At the HISS level, a stack of HfO2 on In-terminated InP(001) (interface 2, the lower cation-terminated (001) face of InP against HfO2) (remark: one small model of the interface; the same calculation in HSE06 missed its lab check) shows a valence band offset (VBM of InP less that of amorphous HfO2) of 1.92 eV and a conduction band offset (CBM of amorphous HfO2 less that of InP) of 2.74 eV.

At the HSE06 on r2SCAN+rVV10 geometries level, a heterobilayer with GaSe-structured AlS on top of polar α-In2Se3 (2×2 on √3×√3 cells, rotated by 30°, the polar layer strained to fit, the polar layer's dipole away from GaSe-type AlS, which lies on its sixfold side) (remark: not checked against measurements) shows a valence band offset (GaSe-type AlS's edge minus the polar layer's) of 0.348 eV, a valence band edge of GaSe-type AlS relative to the vacuum below the polar layer of -5.368 eV, a conduction band offset (GaSe-type AlS's edge minus the polar layer's) of 1.517 eV and a conduction band edge of GaSe-type AlS relative to the vacuum below the polar layer of -2.683 eV.

At the HSE level, a stack of nitrided SiO2 on the polar faces of 4H-SiC (interface 1, the Si face, (0001), of 4H-SiC against nitrided SiO2) (remark: one small model of the interface; this method missed its lab check) shows a valence band offset (VBM of 4H-SiC less that of amorphous SiO2) of 2.56 eV and a conduction band offset (CBM of amorphous SiO2 less that of 4H-SiC) of 1.78 eV.

According to rev-vdW-DF2 with spin-orbit coupling, a vertical stack of monolayer InSe (top) and polar monolayer α-In2Se3 (bottom) (1×1 on 1×1 cells, the polar layer strained to fit, the polar layer's dipole away from InSe, which lies on its sixfold side) (remark: not checked against measurements) has a valence band offset (InSe's edge minus the polar layer's) of 0.318 eV and a valence band edge of InSe relative to the vacuum below the polar layer of -4.924 eV.

At the HSE level, a HfSiO4/Si(001) stack (interface 2, the lower (001) face of Si against HfSiO4) (remark: one small model of the interface; this method missed its lab check) shows a valence band offset (VBM of Si less that of amorphous HfSiO4) of 3.34 eV and a conduction band offset (CBM of amorphous HfSiO4 less that of Si) of 1.44 eV.

At the HSE level, a stack of Al2O3 on Ga-terminated GaAs(001) (interface 2, the lower cation-terminated (001) face of GaAs against Al2O3) (remark: one small model of the interface; this method missed its lab check) shows a valence band offset (VBM of GaAs less that of amorphous Al2O3) of 2.77 eV and a conduction band offset (CBM of amorphous Al2O3 less that of GaAs) of 1.42 eV.

At the r2SCAN+rVV10 level, the SnSe2 monolayer supported on a polar α-In2Se3-like In2S3 monolayer (1×1 on 1×1 cells, the polar layer strained to fit, the polar layer's dipole towards SnSe2, which lies on its fourfold side) (remark: not checked against measurements) shows a valence band offset (SnSe2's edge minus the polar layer's) of -0.641 eV, a valence band edge of SnSe2 relative to the vacuum below the polar layer of -7.979 eV and a conduction band edge of SnSe2 relative to the vacuum below the polar layer of -6.859 eV.

At the TASK level, a stack of amorphous Al2O3 on β-Ga2O3(-201) (interface 1) (remark: one small model of the interface; the same calculation in HSE06 missed its lab check) shows a valence band offset (VBM of β-Ga2O3 less that of amorphous Al2O3) of -0.73 eV and a conduction band offset (CBM of amorphous Al2O3 less that of β-Ga2O3) of 2.63 eV.

At the TASK level, a stack of Al2O3 on Si(001) (interface 2, the lower (001) face of Si against Al2O3) (remark: one small model of the interface; the same calculation in HSE06 missed its lab check) shows a valence band offset (VBM of Si less that of amorphous Al2O3) of 3.11 eV and a conduction band offset (CBM of amorphous Al2O3 less that of Si) of 2.00 eV.

According to r²SCAN, a stack of Si3N4 on the polar faces of GaN (interface 2, the N face, (000-1), of GaN against Si3N4) (remark: one small model of the interface; the same calculation in HSE06 missed its lab check) has a valence band offset (VBM of GaN less that of amorphous Si3N4) of -0.37 eV and a conduction band offset (CBM of amorphous Si3N4 less that of GaN) of 1.56 eV.

At the HSE06 on r2SCAN+rVV10 geometries level, single-layer BN stacked on polar single-layer CuBiP2Se6 (√7×√7 on 1×1 cells, rotated by 19°, the polar layer strained to fit, the polar layer's dipole towards BN, which lies on its side with the Cu) (remark: not checked against measurements) shows a valence band offset (BN's edge minus the polar layer's) of -0.676 eV, a valence band edge of BN relative to the vacuum below the polar layer of -7.040 eV, a conduction band offset (BN's edge minus the polar layer's) of 3.138 eV and a conduction band edge of BN relative to the vacuum below the polar layer of -1.031 eV.

According to HSE, a stack of orthorhombic HfO2(100) on amorphous Al2O3 (interface 2) (remark: one small model of the interface; this method missed its lab check) has a valence band offset (VBM of orthorhombic HfO2 less that of amorphous Al2O3) of -0.49 eV and a conduction band offset (CBM of amorphous Al2O3 less that of orthorhombic HfO2) of -0.10 eV.

According to r²SCAN, a stack of Al2SiO5 on GaN(0001) (interface 1, the Ga face, (0001), of GaN against Al2SiO5) (remark: one small model of the interface; the same calculation in HSE06 missed its lab check) has a valence band offset (VBM of GaN less that of amorphous Al2SiO5) of 0.51 eV and a conduction band offset (CBM of amorphous Al2SiO5 less that of GaN) of 1.75 eV.

According to HSE, a stack of HfO2/SiO2 on Si0.5Ge0.5(001) strained to Si (interface 3, the second interface of SiO2 with HfO2) (remark: one small model of the interface; the alloy is an ordered stand-in; this method missed its lab check) has a valence band offset (VBM of amorphous SiO2 less that of amorphous HfO2) of -0.64 eV and a conduction band offset (CBM of amorphous HfO2 less that of amorphous SiO2) of -1.28 eV.

According to TASK, a stack of amorphous SiO2 on amorphous InGaZnO4 (model 2) (interface 2) (remark: one small model of the interface; the same calculation in HSE06 missed its lab check) has a valence band offset (VBM of amorphous InGaZnO4 less that of amorphous SiO2) of 0.93 eV and a conduction band offset (CBM of amorphous SiO2 less that of amorphous InGaZnO4) of 5.09 eV.

At the HISS level, Al2O3 on Si(001) with a SiO2 interlayer (interface 4, the lower (001) face of Si against SiO2) (remark: one small model of the interface; the same calculation in HSE06 missed its lab check) shows a valence band offset (VBM of Si less that of amorphous SiO2) of 4.16 eV and a conduction band offset (CBM of amorphous SiO2 less that of Si) of 2.98 eV.

According to TASK, coherent In0.5Al0.5As/In0.5Ga0.5As(001) heterostructure with no strain relaxation in In0.5Al0.5As (interface 1) (remark: the alloy is an ordered stand-in; the same calculation in HSE06 missed its lab check) has a valence band offset (VBM of In0.5Ga0.5As less that of In0.5Al0.5As) of 0.26 eV.

At the TASK level, a stack of GeO2 on Ge(001) (model 2) (interface 2) (remark: one small model of the interface; the same calculation in HSE06 missed its lab check) shows a valence band offset (VBM of Ge less that of amorphous GeO2) of 2.93 eV and a conduction band offset (CBM of amorphous GeO2 less that of Ge) of 1.57 eV.

According to rev-vdW-DF2 with spin-orbit coupling, the HfSe2 monolayer supported on a polar α-In2Se3-like In2S3 monolayer (1×1 on 1×1 cells, the polar layer strained to fit, the polar layer's dipole towards HfSe2, which lies on its fourfold side) (remark: not checked against measurements) has a valence band offset (HfSe2's edge minus the polar layer's) of -0.069 eV, a valence band edge of HfSe2 relative to the vacuum below the polar layer of -6.969 eV and a conduction band edge of HfSe2 relative to the vacuum below the polar layer of -6.669 eV.

According to rev-vdW-DF2, the BN monolayer supported on a polar α-In2Se3-like Al2Se3 monolayer (√7×√7 on √3×√3 cells, rotated by 11°, the polar layer strained to fit, the polar layer's dipole towards BN, which lies on its fourfold side) (remark: not checked against measurements) has a valence band offset (BN's edge minus the polar layer's) of -1.079 eV and a valence band edge of BN relative to the vacuum below the polar layer of -7.843 eV.

According to rev-vdW-DF2, monolayer H-WTe2 on a polar monolayer of α-In2Se3 (2×2 on √3×√3 cells, rotated by 30°, the polar layer strained to fit, the polar layer's dipole away from H-WTe2, which lies on its sixfold side) (remark: not checked against measurements; rough, as the gap is nearly or fully closed) has a valence band offset (H-WTe2's edge minus the polar layer's) of 1.103 eV, a valence band edge of H-WTe2 relative to the vacuum below the polar layer of -4.341 eV, a conduction band offset (H-WTe2's edge minus the polar layer's) of 1.298 eV and a conduction band edge of H-WTe2 relative to the vacuum below the polar layer of -3.204 eV.

According to HSE06+D3(BJ), a stack of amorphous SiO2 on monolayer MoS2 (interface 1) (remark: one small model of the interface; this method missed its lab check) has a valence band offset (VBM of monolayer MoS2 less that of amorphous SiO2) of 2.70 eV and a conduction band offset (CBM of amorphous SiO2 less that of monolayer MoS2) of 2.65 eV.

At the HISS level, a stack of HfO2 on Ga-terminated GaAs(001) (interface 2, the lower cation-terminated (001) face of GaAs against HfO2) (remark: one small model of the interface; the same calculation in HSE06 missed its lab check) shows a valence band offset (VBM of GaAs less that of amorphous HfO2) of 2.58 eV and a conduction band offset (CBM of amorphous HfO2 less that of GaAs) of 2.16 eV.

According to optB86b-vdW, single-layer WS2 stacked on polar single-layer CuInP2S6 (2×2 on 1×1 cells, the polar layer strained to fit, the polar layer's dipole towards WS2, which lies on its side with the Cu) (remark: not checked against measurements) has a valence band offset (WS2's edge minus the polar layer's) of 0.252 eV, a valence band edge of WS2 relative to the vacuum below the polar layer of -6.306 eV, a conduction band offset (WS2's edge minus the polar layer's) of 0.783 eV and a conduction band edge of WS2 relative to the vacuum below the polar layer of -4.410 eV.